a system of two uncharged Cl atoms in free space (lowest-energy spin-unrestricted solution found) was studied in scalar-relativistic r2SCAN, where its N_α − N_β at R = 1.6 Å equals 0.00, its N_α − N_β at R = 1.8 Å equals 0.00 and its N_α − N_β at R = 2 Å equals 0.00.